DFT results

trigonal CsTmMnCl$_{6}$ in P312 by r2SCAN+U+rVV10 → N$_{V}$ (300 K) 7.9e+20 cm⁻³, energy separation to the next valence band of the same spin 0.00 eV, splitting between the highest spin-up and highest spin-down valence states 1.05 eV